Relaxed structures from a DFT study of a Ga vacancy near the interface of HfO2 on GaAs(110)

They can include metastable forms and reference structures, such as a clean host or a free molecule. Learned potentials proposed many of the starting structures, and made any amorphous part.

A periodic cell (As48Ga47H4Hf39O78, charge +1), relaxed in r2SCAN:
216
Lattice="11.3358 0 0 0 12.0234 0 -0.0142 0.5917 27.5038" pbc="T T T"
As 7.186 0.095 0.016
Ga 8.178 2.336 0.093
As 1.239 0.115 0.276
As 6.922 4.462 0.293
Ga 2.866 2.011 0.415
As 1.374 4.005 0.43
Ga 8.556 6.241 0.647
Ga 2.606 10.154 0.586
Ga 2.616 6.015 0.837
As 1.206 8.053 0.832
As 7.645 8.525 0.831
Ga 9.128 10.688 0.8
Ga 5.867 0.162 2.115
As 9.779 2.193 2.148
Ga 10.971 12.014 2.118
As 4.309 10.226 2.334
As 4.32 2.078 2.395
Ga 5.67 4.151 2.389
Ga 5.74 8.256 2.415
Ga 0.059 3.969 2.45
As 4.363 6.205 2.476
As 10.033 6.033 2.589
As 11.111 8.252 2.775
As 1.232 12.085 4.225
As 7.106 0.129 4.286
Ga 8.546 2.132 4.279
Ga 2.812 10.197 4.334
Ga 2.839 1.992 4.356
As 1.491 4.054 4.415
As 7.077 4.097 4.401
Ga 2.904 6.071 4.451
Ga 8.508 6.076 4.519
As 1.477 8.079 4.532
As 7.09 8.099 4.466
Ga 8.309 10.145 4.798
As 9.927 2.124 6.324
Ga 5.684 12.114 6.348
Ga 0.042 0.149 6.385
As 4.233 2.062 6.398
Ga 0.044 4.102 6.399
Ga 5.659 4.079 6.413
As 4.213 10.139 6.373
As 4.269 6.108 6.477
As 9.934 6.098 6.484
Ga 0.017 8.089 6.529
Ga 5.643 8.137 6.475
As 9.991 10.135 6.5
Ga 8.51 2.129 8.343
As 7.106 12.126 8.345
Ga 2.857 2.095 8.447
As 1.467 4.123 8.38
As 7.061 4.108 8.428
Ga 2.833 10.166 8.43
As 1.401 12.15 8.445
Ga 2.864 6.131 8.501
Ga 8.482 6.118 8.467
As 1.452 8.13 8.498
As 7.077 8.146 8.457
Ga 8.524 10.129 8.517
As 9.965 2.162 10.321
Ga 5.67 12.146 10.338
Ga 5.621 4.13 10.441
Ga 0.06 4.153 10.367
As 9.921 6.126 10.446
As 4.234 2.108 10.468
As 4.258 6.165 10.517
Ga 0.044 8.098 10.523
Ga 5.636 8.196 10.455
As 9.995 10.12 10.5
As 4.191 10.178 10.455
Ga 0.018 12.173 10.52
Ga 8.49 2.25 12.248
As 7.271 12.157 12.2
As 1.512 4.144 12.334
As 7.022 4.164 12.435
Ga 8.378 6.185 12.362
As 7.021 8.204 12.446
Ga 8.563 10.099 12.497
Ga 2.732 10.185 12.496
Ga 2.897 2.101 12.576
Ga 2.96 6.119 12.648
As 1.446 8.091 12.56
As 1.353 12.205 12.623
Ga 5.67 12.086 13.933
As 10.005 2.327 14.2
Ga 11.315 4.487 14.157
As 9.662 6.232 14.408
Ga 11.167 8.188 14.417
As 4.151 10.217 14.413
Ga 5.683 4.155 14.531
Ga 5.639 8.232 14.502
As 4.338 2.05 14.553
Ga 11.115 12.224 14.635
As 4.284 6.175 14.744
As 9.785 10.187 14.674
H 8.951 2.382 15.286
O 1.149 5.054 15.432
O 6.488 11.69 15.595
H 6.607 8.451 15.706
O 7.013 4.143 15.961
O 0.397 8.028 16.311
O 0.084 0.74 16.517
Hf 4.367 11.953 16.62
Hf 8.321 5.64 16.742
Hf 1.568 6.268 16.82
O 8.66 7.919 17.217
O 9.064 3.846 17.309
Hf 10.242 9.087 17.335
O 6.524 6.326 17.443
Hf 7.234 11.637 17.386
O 3.09 1.219 17.48
O 5.857 1.222 17.462
O 2.735 10.78 17.482
Hf 6.924 2.893 17.63
O 3.24 7.517 17.632
O 8.535 1.338 17.703
Hf 10.392 2.36 17.65
O 2.893 4.943 17.713
O 5.377 10.537 17.779
O 8.983 10.685 17.815
O 5.095 3.811 17.872
Hf 4.636 5.972 18.032
O 0.241 5.563 18.053
Hf 1.3 12.222 18.068
O 1.085 2.497 18.21
Hf 3.212 3.05 18.395
Hf 3.708 9.324 18.48
O 0.072 10.452 18.68
O 8.718 5.981 18.75
Hf 7.422 7.604 18.937
O 10.817 0.97 19.141
O 10.63 7.972 19.062
O 5.278 7.795 19.245
O 7.252 11.826 19.494
Hf 10.552 5.964 19.645
Hf 9.326 11.732 19.603
O 7.155 3.254 19.672
O 10.421 3.498 19.68
O 2.157 9.101 19.869
O 7.694 9.31 19.892
O 1.938 0.709 19.999
O 4.91 5.267 20.002
O 4.345 2.176 20.06
O 2.257 3.786 20.064
O 4.203 10.406 20.226
Hf 0.722 2.447 20.443
Hf 0.167 9.19 20.378
Hf 6.278 10.515 20.656
O 7.251 6.854 20.836
Hf 8.78 3.428 20.935
O 8.937 1.287 20.985
Hf 5.529 3.491 20.98
O 0.672 6.425 21.053
O 10.133 10.638 21.091
O 9.415 5.319 21.236
Hf 3.495 0.625 21.26
Hf 5.263 6.837 21.282
O 3.29 7.106 21.454
Hf 2.27 5.204 21.567
O 5.432 12.146 21.624
O 10.052 8.076 21.697
Hf 3.133 9.2 21.74
O 5.301 8.866 21.892
O 0.171 1.318 22.096
O 0.894 3.737 22.126
O 7.219 4.377 22.128
O 1.147 8.963 22.248
O 4.113 4.324 22.274
O 7.531 10.882 22.357
O 2.903 1.904 22.607
Hf 8.192 6.297 22.582
O 3.086 11.087 22.606
O 5.932 2.356 22.731
Hf 9.2 9.618 22.744
Hf 9.673 0.935 22.877
O 9.325 3.03 22.864
Hf 0.203 7.288 23.073
O 5.865 6.553 23.21
O 7.756 8.297 23.343
O 1.788 5.939 23.395
Hf 6.266 12.307 23.416
O 10.003 6.089 23.623
Hf 0.956 2.456 23.75
O 10.036 11.178 23.812
Hf 5.835 8.686 23.938
O 3.557 8.802 23.933
Hf 4.233 3.092 23.988
Hf 7.595 3.223 24.011
O 7.916 1.176 24.057
O 10.246 8.641 24.202
O 5.53 10.641 24.323
O 4.606 1.003 24.52
O 7.82 5.369 24.486
O 10.726 1.488 24.626
Hf 3.438 11.434 24.586
O 1.737 12.472 24.665
O 2.428 3.264 24.849
O 4.007 5.107 24.843
O 0.185 4.267 24.911
O 5.927 3.589 25.038
Hf 5.833 5.745 25.214
O 0.873 7.308 25.195
Hf 2.024 5.295 25.302
Hf 9.813 5.129 25.383
O 0.971 9.883 25.366
Hf -0.011 11.711 25.4
O 5.745 7.684 25.611
Hf 2.566 8.564 25.611
O 8.815 3.412 25.788
Hf 10.721 8.637 26.1
O 3.387 10.306 26.34
O 3.079 6.849 26.488
O 9.749 6.819 26.584
O 10.1 10.507 26.676
H 3.896 2.539 26.758
H 6.943 9.304 27.007

A periodic cell (As48Ga47H4Hf39O78, net moment 1 μB), relaxed in r2SCAN:
216
Lattice="11.3358 0 0 0 12.0234 0 -0.0142 0.5917 27.5038" pbc="T T T"
As 7.175 0.106 0.041
Ga 8.179 2.338 0.119
As 1.254 0.115 0.273
As 6.92 4.47 0.302
Ga 2.864 2.023 0.423
As 1.359 4.019 0.43
Ga 2.629 10.156 0.592
Ga 8.549 6.26 0.652
Ga 2.621 6.023 0.831
As 1.233 8.065 0.807
As 7.642 8.544 0.838
Ga 9.122 10.706 0.834
Ga 10.974 12.023 2.117
Ga 5.885 0.179 2.172
As 9.776 2.204 2.16
As 4.321 10.231 2.346
As 4.309 2.083 2.404
Ga 5.654 4.159 2.404
Ga 0.037 4.002 2.456
As 4.351 6.215 2.483
Ga 5.756 8.255 2.462
As 10.01 6.068 2.603
As 11.064 8.311 2.766
As 1.223 12.092 4.234
Ga 8.505 2.103 4.279
Ga 2.804 10.203 4.331
As 7.147 12.086 4.297
Ga 2.822 2.005 4.364
As 1.474 4.069 4.418
As 7.072 4.094 4.405
Ga 8.634 10.096 4.383
Ga 2.875 6.094 4.451
Ga 8.457 6.106 4.522
As 1.437 8.105 4.527
As 7.108 8.15 4.492
As 9.918 2.118 6.315
Ga 5.704 12.108 6.309
As 4.23 2.056 6.397
Ga 0.015 4.109 6.397
Ga 5.634 4.086 6.404
As 4.208 10.147 6.372
Ga 0.012 12.138 6.392
As 4.254 6.124 6.473
As 9.924 6.116 6.473
Ga 11.324 8.135 6.539
Ga 5.646 8.15 6.452
As 9.935 10.138 6.473
Ga 8.497 2.127 8.328
As 7.094 12.126 8.335
Ga 2.847 2.098 8.437
As 1.452 4.125 8.376
As 7.052 4.114 8.419
Ga 2.826 10.169 8.422
As 1.393 12.153 8.446
Ga 2.852 6.132 8.493
Ga 8.474 6.127 8.453
As 1.445 8.132 8.497
As 7.068 8.154 8.452
Ga 8.523 10.134 8.485
As 9.954 2.161 10.316
Ga 5.665 12.148 10.325
Ga 5.618 4.131 10.433
Ga 0.049 4.152 10.361
As 9.913 6.129 10.441
Ga 5.635 8.196 10.446
As 4.227 2.111 10.464
As 4.253 6.165 10.513
Ga 0.037 8.103 10.517
As 9.981 10.12 10.497
As 4.187 10.178 10.451
Ga 0.008 12.168 10.513
Ga 8.485 2.246 12.244
As 7.265 12.153 12.196
As 1.505 4.143 12.332
As 7.018 4.163 12.434
Ga 8.375 6.185 12.357
As 7.014 8.203 12.448
Ga 8.563 10.096 12.495
Ga 2.732 10.186 12.49
Ga 2.896 2.101 12.57
Ga 2.957 6.117 12.641
As 1.443 8.091 12.559
As 1.349 12.205 12.622
Ga 5.67 12.083 13.932
As 10 2.321 14.202
Ga 11.311 4.481 14.158
As 9.659 6.23 14.409
Ga 11.169 8.184 14.418
As 4.146 10.216 14.414
Ga 5.683 4.152 14.53
Ga 5.635 8.228 14.502
As 4.335 2.047 14.555
Ga 11.119 12.219 14.632
As 4.277 6.17 14.746
As 9.787 10.182 14.682
H 8.945 2.373 15.287
O 1.14 5.04 15.443
O 6.492 11.688 15.596
H 6.596 8.449 15.712
O 7.015 4.138 15.963
O 0.4 8.019 16.316
O 0.087 0.736 16.52
Hf 4.369 11.948 16.617
Hf 8.324 5.634 16.742
Hf 1.571 6.261 16.821
O 8.661 7.918 17.221
O 9.07 3.841 17.308
Hf 10.244 9.087 17.334
O 6.528 6.321 17.443
Hf 7.235 11.631 17.388
O 3.092 1.213 17.483
O 5.861 1.218 17.463
O 2.74 10.775 17.485
Hf 6.928 2.888 17.632
O 3.242 7.512 17.635
O 8.536 1.334 17.706
Hf 10.396 2.353 17.651
O 2.896 4.938 17.717
O 5.379 10.532 17.775
O 8.987 10.684 17.822
O 5.098 3.805 17.872
Hf 4.64 5.968 18.033
O 0.249 5.561 18.063
Hf 1.302 12.213 18.07
O 1.087 2.492 18.212
Hf 3.216 3.044 18.397
Hf 3.714 9.318 18.484
O 0.084 10.442 18.676
O 8.721 5.975 18.751
Hf 7.425 7.599 18.94
O 10.817 0.962 19.143
O 10.631 7.968 19.064
O 5.283 7.79 19.244
O 7.249 11.822 19.497
Hf 10.555 5.963 19.65
Hf 9.322 11.73 19.611
O 7.161 3.251 19.673
O 10.422 3.492 19.683
O 2.165 9.097 19.871
O 7.696 9.307 19.891
O 1.941 0.703 20
O 4.922 5.263 20
O 4.351 2.171 20.058
O 2.262 3.778 20.066
O 4.212 10.398 20.228
Hf 0.725 2.442 20.446
Hf 0.173 9.183 20.379
Hf 6.284 10.508 20.666
O 7.256 6.851 20.84
Hf 8.783 3.427 20.942
O 8.936 1.284 20.989
Hf 5.535 3.485 20.984
O 0.678 6.423 21.051
O 10.139 10.63 21.088
O 9.42 5.317 21.241
Hf 3.498 0.621 21.261
Hf 5.269 6.826 21.291
O 3.296 7.1 21.454
Hf 2.27 5.199 21.569
O 5.435 12.141 21.628
O 10.057 8.071 21.699
Hf 3.14 9.194 21.747
O 5.307 8.858 21.894
O 0.171 1.315 22.096
O 0.893 3.733 22.123
O 7.224 4.376 22.132
O 1.153 8.956 22.246
O 4.119 4.325 22.268
O 7.54 10.883 22.357
O 2.907 1.906 22.598
Hf 8.195 6.296 22.591
O 3.085 11.083 22.601
O 5.935 2.354 22.73
Hf 9.209 9.612 22.752
Hf 9.674 0.93 22.884
O 9.329 3.028 22.867
Hf 0.21 7.286 23.082
O 5.872 6.55 23.215
O 7.759 8.297 23.347
O 1.79 5.928 23.393
Hf 6.268 12.308 23.422
O 10.006 6.086 23.629
Hf 0.954 2.453 23.755
O 10.04 11.176 23.81
Hf 5.832 8.682 23.946
O 3.563 8.803 23.94
Hf 4.238 3.09 23.988
Hf 7.608 3.223 24.027
O 7.919 1.176 24.061
O 10.261 8.638 24.202
O 5.535 10.639 24.318
O 4.606 1 24.517
O 7.823 5.371 24.495
O 10.726 1.485 24.627
Hf 3.432 11.429 24.587
O 1.741 12.483 24.655
O 2.432 3.262 24.842
O 4.016 5.097 24.832
O 0.187 4.264 24.91
O 5.933 3.582 25.039
Hf 5.836 5.738 25.231
O 0.889 7.306 25.19
Hf 2.033 5.292 25.306
O 0.989 9.891 25.342
Hf 9.821 5.132 25.397
Hf -0.003 11.706 25.407
O 5.75 7.681 25.615
Hf 2.574 8.562 25.637
O 8.819 3.416 25.793
Hf 10.738 8.641 26.11
O 3.409 10.316 26.334
O 3.101 6.825 26.471
O 9.754 6.829 26.586
O 10.112 10.501 26.661
H 3.895 2.584 26.762
H 6.934 9.331 27.018

A periodic cell (As48Ga47H4Hf39O78, charge +1, net moment 2 μB), relaxed in r2SCAN:
216
Lattice="11.3358 0 0 0 12.0234 0 -0.0142 0.5917 27.5038" pbc="T T T"
As 7.099 0.09 0.025
Ga 8.206 2.265 0.086
As 1.255 0.108 0.31
As 6.899 4.369 0.282
Ga 2.866 2.012 0.424
As 1.371 4.011 0.453
Ga 8.757 10.342 0.528
Ga 8.53 6.141 0.635
As 7.366 8.305 0.647
Ga 2.59 10.094 0.618
Ga 2.569 6.066 0.825
As 1.132 8.073 0.941
Ga 5.859 0.169 2.176
As 9.81 2.177 2.185
Ga 0.027 0.199 2.398
As 4.319 2.121 2.419
Ga 0.007 4.066 2.44
Ga 5.666 4.172 2.389
As 4.318 10.243 2.351
As 10.04 6.15 2.509
As 4.324 6.222 2.482
Ga 5.716 8.242 2.478
As 10.098 10.165 2.542
As 7.124 0.172 4.307
Ga 8.532 2.168 4.285
As 1.396 8.245 4.306
As 1.457 0.232 4.413
Ga 2.94 2.171 4.435
As 1.487 4.173 4.397
As 7.109 4.194 4.382
Ga 2.844 6.234 4.433
Ga 2.865 10.222 4.355
Ga 8.59 10.194 4.439
Ga 8.547 6.201 4.452
As 7.133 8.218 4.468
Ga 5.725 0.16 6.333
As 9.941 2.202 6.32
Ga 0.043 0.197 6.425
As 4.313 2.186 6.448
Ga 0.049 4.19 6.375
Ga 5.706 4.195 6.409
As 4.273 6.221 6.445
As 9.959 6.203 6.439
Ga 0.043 8.206 6.386
Ga 5.699 8.215 6.448
As 4.259 10.213 6.396
As 9.96 10.22 6.466
Ga 8.525 2.196 8.329
As 7.124 12.198 8.344
As 1.477 4.202 8.361
As 7.098 4.21 8.425
Ga 8.531 6.207 8.439
As 1.452 8.205 8.424
Ga 2.852 10.22 8.419
As 1.427 0.203 8.467
Ga 2.878 2.175 8.454
Ga 2.882 6.206 8.471
As 7.107 8.222 8.451
Ga 8.563 10.198 8.486
As 9.981 2.221 10.312
Ga 5.689 12.199 10.333
Ga 0.083 4.207 10.353
Ga 5.643 4.192 10.428
As 9.945 6.188 10.43
Ga 5.662 8.247 10.44
As 4.206 10.232 10.45
As 4.255 2.171 10.471
As 4.268 6.229 10.5
Ga 0.065 8.156 10.482
As 10.007 10.182 10.49
Ga 0.042 12.223 10.529
Ga 8.508 2.289 12.24
As 7.285 12.197 12.199
As 1.53 4.187 12.32
Ga 8.399 6.225 12.35
As 7.038 4.209 12.424
As 7.037 8.246 12.438
As 1.453 8.131 12.537
Ga 8.586 10.135 12.496
Ga 2.743 10.219 12.486
Ga 2.918 2.144 12.579
Ga 2.977 6.161 12.637
As 1.37 12.248 12.633
Ga 5.681 12.107 13.935
Ga -0.006 4.512 14.144
As 10.021 2.353 14.192
As 9.669 6.25 14.403
Ga 11.177 8.202 14.413
As 4.163 10.237 14.399
Ga 5.699 4.174 14.523
Ga 5.655 8.252 14.497
As 4.353 2.076 14.555
Ga 11.12 12.242 14.637
As 4.302 6.199 14.731
As 9.797 10.203 14.672
H 8.965 2.422 15.274
O 1.17 5.085 15.41
O 6.487 11.694 15.596
H 6.618 8.479 15.704
O 7.016 4.143 15.953
O 0.396 8.034 16.31
O 0.074 0.736 16.515
Hf 4.364 11.943 16.626
Hf 8.322 5.636 16.743
Hf 1.555 6.268 16.834
O 8.658 7.9 17.215
O 9.057 3.837 17.309
Hf 10.237 9.073 17.344
O 6.518 6.316 17.436
Hf 7.232 11.632 17.389
O 3.075 1.209 17.468
O 5.845 1.212 17.47
O 2.725 10.767 17.485
Hf 6.915 2.885 17.623
O 3.228 7.503 17.636
O 8.521 1.33 17.684
Hf 10.38 2.35 17.659
O 2.88 4.932 17.711
O 5.365 10.526 17.776
O 8.977 10.671 17.809
O 5.084 3.8 17.858
O 0.212 5.542 18.036
Hf 4.629 5.956 18.028
Hf 1.289 12.208 18.067
O 1.075 2.479 18.212
Hf 3.2 3.036 18.394
Hf 3.696 9.311 18.489
O 0.055 10.432 18.692
O 8.706 5.965 18.753
Hf 7.413 7.585 18.94
O 10.803 0.946 19.138
O 10.623 7.947 19.064
O 5.269 7.776 19.245
O 7.249 11.803 19.495
Hf 10.542 5.936 19.649
Hf 9.325 11.696 19.612
O 7.147 3.232 19.662
O 10.412 3.474 19.679
O 2.145 9.082 19.879
O 7.694 9.292 19.885
O 1.928 0.687 19.993
O 4.333 2.154 20.05
O 4.903 5.244 19.993
O 2.241 3.766 20.063
O 4.2 10.376 20.228
Hf 0.714 2.42 20.45
Hf 0.154 9.16 20.391
Hf 6.275 10.491 20.656
O 7.241 6.837 20.838
Hf 8.768 3.397 20.935
O 8.929 1.256 20.981
Hf 5.519 3.464 20.977
O 0.66 6.399 21.051
O 10.123 10.606 21.104
O 9.399 5.29 21.231
Hf 3.485 0.596 21.256
Hf 5.249 6.811 21.276
O 3.278 7.078 21.475
Hf 2.252 5.175 21.577
O 5.422 12.114 21.622
O 10.035 8.045 21.709
Hf 3.114 9.175 21.759
O 5.279 8.838 21.901
O 0.16 1.285 22.096
O 0.881 3.703 22.131
O 7.209 4.342 22.12
O 4.096 4.283 22.259
O 1.129 8.931 22.255
O 7.525 10.851 22.353
O 2.881 1.876 22.598
Hf 8.176 6.268 22.584
O 3.058 11.069 22.585
O 5.923 2.32 22.72
Hf 9.189 9.577 22.767
Hf 9.663 0.897 22.875
O 9.313 2.994 22.863
Hf 0.194 7.262 23.095
O 5.86 6.508 23.194
O 1.766 5.902 23.402
O 7.733 8.267 23.361
Hf 6.252 12.27 23.418
O 9.99 6.05 23.618
Hf 0.943 2.417 23.759
O 10.036 11.144 23.811
Hf 5.795 8.653 23.935
Hf 4.212 3.039 23.976
Hf 7.579 3.182 24.002
O 3.513 8.853 23.984
O 7.904 1.137 24.057
O 10.242 8.6 24.221
O 5.542 10.604 24.336
O 4.58 0.949 24.5
O 7.804 5.32 24.48
O 10.711 1.451 24.627
Hf 3.417 11.361 24.585
O 1.717 12.417 24.68
O 3.993 5.049 24.804
O 2.419 3.209 24.863
O 0.179 4.221 24.912
O 5.91 3.533 25.029
Hf 5.809 5.685 25.195
O 0.872 7.272 25.211
Hf 2.023 5.254 25.308
Hf 9.804 5.08 25.371
O 0.944 9.857 25.404
Hf 11.296 11.671 25.412
O 5.664 7.618 25.582
Hf 2.542 8.538 25.72
O 8.802 3.363 25.788
Hf 10.724 8.57 26.132
O 3.394 10.308 26.362
O 3.093 6.768 26.464
O 9.736 6.756 26.569
O 9.998 10.441 26.606
H 3.925 2.569 26.793
H 6.47 8.879 26.941

A periodic cell (As48Ga47H4Hf39O78, net moment 3 μB), relaxed in r2SCAN:
216
Lattice="11.3358 0 0 0 12.0234 0 -0.0142 0.5917 27.5038" pbc="T T T"
As 7.078 0.108 0.009
Ga 8.208 2.274 0.1
As 1.253 0.112 0.304
As 6.905 4.376 0.283
Ga 2.856 2.031 0.428
As 1.349 4.023 0.444
Ga 8.732 10.372 0.523
Ga 8.527 6.159 0.64
As 7.359 8.319 0.644
Ga 2.585 10.104 0.621
Ga 2.559 6.075 0.833
As 1.128 8.076 0.911
Ga 5.849 0.18 2.181
As 9.809 2.178 2.184
Ga 0.011 0.208 2.389
As 4.316 2.122 2.413
Ga 11.324 4.087 2.444
Ga 5.663 4.18 2.395
As 4.316 10.241 2.35
As 4.323 6.214 2.478
As 10.042 6.175 2.511
Ga 5.709 8.241 2.481
As 10.078 10.166 2.519
As 7.121 0.161 4.31
Ga 8.523 2.168 4.288
As 1.451 0.22 4.404
Ga 2.932 2.165 4.432
As 1.486 4.162 4.392
As 7.116 4.186 4.381
Ga 2.859 6.216 4.447
As 1.443 8.216 4.367
Ga 2.868 10.226 4.36
Ga 8.578 10.201 4.436
Ga 8.54 6.203 4.455
As 7.131 8.213 4.468
Ga 5.722 0.162 6.336
As 9.943 2.189 6.319
Ga 0.041 0.193 6.422
As 4.314 2.176 6.445
Ga 0.048 4.181 6.373
Ga 5.711 4.19 6.413
As 9.959 6.19 6.44
Ga 0.037 8.2 6.401
Ga 5.696 8.211 6.449
As 4.264 10.206 6.4
As 4.289 6.2 6.454
As 9.964 10.206 6.458
Ga 8.528 2.19 8.331
As 7.129 12.187 8.346
Ga 2.877 2.171 8.449
As 1.48 4.192 8.362
As 7.105 4.194 8.429
Ga 8.53 6.199 8.438
As 1.458 8.192 8.431
Ga 2.85 10.216 8.419
As 1.429 0.192 8.463
Ga 2.883 6.201 8.47
As 7.111 8.212 8.452
Ga 8.565 10.193 8.476
As 9.986 2.211 10.316
Ga 5.69 12.194 10.328
Ga 0.083 4.202 10.351
Ga 5.645 4.188 10.426
As 9.948 6.18 10.432
Ga 5.663 8.242 10.438
As 4.21 10.223 10.45
As 4.257 2.163 10.47
As 4.272 6.219 10.503
Ga 0.069 8.151 10.481
As 10.012 10.17 10.487
Ga 0.042 12.218 10.522
Ga 8.508 2.284 12.24
As 7.286 12.19 12.201
As 1.533 4.18 12.323
Ga 8.402 6.222 12.348
As 7.041 4.202 12.426
As 7.039 8.239 12.441
As 1.459 8.124 12.541
Ga 8.588 10.13 12.485
Ga 2.748 10.216 12.483
Ga 2.92 2.139 12.573
Ga 2.98 6.157 12.636
As 1.374 12.241 12.628
Ga 5.682 12.109 13.934
Ga -0.003 4.505 14.144
As 10.025 2.345 14.195
As 9.673 6.245 14.406
Ga 11.181 8.2 14.409
As 4.163 10.236 14.404
Ga 5.699 4.172 14.519
Ga 5.658 8.253 14.498
As 4.35 2.072 14.559
Ga 11.129 12.235 14.627
As 4.303 6.195 14.74
As 9.8 10.198 14.674
H 8.972 2.409 15.283
O 1.166 5.07 15.423
O 6.491 11.694 15.598
H 6.616 8.478 15.71
O 7.019 4.141 15.956
O 0.399 8.029 16.314
O 0.078 0.732 16.517
Hf 4.364 11.944 16.621
Hf 8.325 5.632 16.74
Hf 1.558 6.266 16.831
O 8.659 7.903 17.216
O 9.063 3.836 17.308
Hf 10.239 9.075 17.339
O 6.522 6.315 17.436
Hf 7.231 11.63 17.39
O 3.078 1.207 17.473
O 5.848 1.212 17.47
O 2.727 10.766 17.485
Hf 6.917 2.884 17.623
O 3.23 7.504 17.637
O 8.523 1.329 17.689
Hf 10.384 2.345 17.652
O 2.882 4.933 17.716
O 5.367 10.527 17.775
O 8.977 10.672 17.813
O 5.086 3.799 17.856
O 0.221 5.546 18.045
Hf 4.631 5.957 18.023
Hf 1.291 12.206 18.067
O 1.076 2.481 18.211
Hf 3.203 3.037 18.395
Hf 3.698 9.312 18.489
O 0.059 10.432 18.689
O 8.709 5.964 18.751
Hf 7.415 7.584 18.938
O 10.805 0.947 19.138
O 10.621 7.95 19.065
O 5.271 7.776 19.242
O 7.247 11.804 19.497
Hf 9.324 11.7 19.612
O 7.148 3.234 19.662
O 10.413 3.476 19.68
Hf 10.543 5.94 19.65
O 2.147 9.084 19.878
O 7.691 9.292 19.884
O 1.929 0.688 19.994
O 4.337 2.155 20.05
O 4.909 5.245 19.991
O 2.245 3.767 20.064
O 4.203 10.375 20.228
Hf 0.715 2.423 20.448
Hf 0.155 9.161 20.39
Hf 6.277 10.491 20.66
O 7.242 6.838 20.837
Hf 8.77 3.402 20.935
O 8.929 1.259 20.979
Hf 5.52 3.466 20.98
O 0.662 6.403 21.05
O 10.123 10.608 21.101
O 9.399 5.294 21.233
Hf 3.485 0.6 21.257
Hf 5.25 6.809 21.277
O 3.28 7.079 21.471
Hf 2.251 5.179 21.578
O 5.42 12.114 21.625
O 10.035 8.047 21.708
Hf 3.114 9.177 21.761
O 5.279 8.837 21.9
O 0.159 1.288 22.093
O 0.877 3.708 22.126
O 7.21 4.344 22.122
O 4.098 4.289 22.259
O 1.13 8.932 22.252
O 7.526 10.855 22.353
O 2.881 1.883 22.593
Hf 8.175 6.272 22.587
O 3.054 11.071 22.582
O 5.921 2.321 22.719
Hf 9.189 9.578 22.768
Hf 9.662 0.898 22.873
O 9.314 2.996 22.859
Hf 0.193 7.266 23.1
O 5.861 6.509 23.194
O 1.767 5.904 23.401
O 7.73 8.271 23.361
Hf 6.249 12.274 23.421
O 9.989 6.054 23.619
Hf 0.938 2.424 23.758
O 10.034 11.148 23.807
Hf 5.788 8.652 23.937
Hf 4.213 3.043 23.978
Hf 7.587 3.186 24.009
O 3.511 8.854 23.983
O 7.904 1.14 24.053
O 10.244 8.605 24.217
O 5.54 10.605 24.333
O 4.575 0.951 24.497
O 7.805 5.326 24.483
O 10.707 1.455 24.623
Hf 3.408 11.363 24.585
O 1.715 12.428 24.672
O 3.996 5.05 24.809
O 2.417 3.216 24.855
O 0.177 4.225 24.905
O 5.913 3.532 25.027
Hf 5.813 5.684 25.207
O 0.869 7.278 25.204
Hf 2.023 5.26 25.313
Hf 9.807 5.087 25.378
O 0.941 9.869 25.388
Hf 11.295 11.678 25.415
O 5.663 7.617 25.583
Hf 2.532 8.542 25.729
O 8.806 3.368 25.783
Hf 10.717 8.584 26.139
O 3.394 10.313 26.358
O 3.09 6.772 26.461
O 9.73 6.771 26.564
O 9.991 10.453 26.597
H 3.906 2.595 26.785
H 6.453 8.891 26.946
